DFT results

InCu₂ScO₄ (space group C2/m, monoclinic) was studied in HSEsol, where its computed bandgap equals 2.50 eV.
a SnAg₂BaSe₄(001) slab (space group I222, orthorhombic) (4.3 Å film) was studied in HSE06@PBE, where its computed bandgap equals 2.50 eV. In experiments on bulk SnAg2BaSe4 (orthorhombic, I222), the band gap is 1.42 eV.
Cs₃TeF (space group Pm-3m, cubic) was studied in PBE0@PBE, where its computed bandgap equals 3.55 eV.
Within PBE0@PBE, a 2D sheet of Ga₄Te₂SeS is found to have a computed bandgap of 2.98 eV.
NaLiTaNbO6 (space group R3) was studied in PBEsol, where its computed bandgap equals 3.16 eV.
The (010) surface of SnGeS2 (space group Cm) (5.8 Å film) was studied in WC, where its computed bandgap equals 0.24 eV.
MgZn2S3 (space group R3m) was studied in PBE, where its computed bandgap equals 2.44 eV.
an ordered W₀.₅Mo₀.₅Si₂(110) slab (space group C2/m, monoclinic) (11.9 Å film) was studied in PBE, where its computed bandgap equals 0.00 eV.
PtK₂S₂ (space group Immm, orthorhombic) was studied in RPBE, where its computed bandgap equals 1.32 eV.
La₃Se₂S (space group Immm, orthorhombic) was studied in PW91, where its computed bandgap equals 0.00 eV.
Within HSE06, a (110) film of InAs (about 11 Å thick, with P for the outermost As) is found to have a computed bandgap of 1.31 eV.
Within PBE, CSi₂ (space group Imma, orthorhombic) is found to have a computed bandgap of 0.00 eV.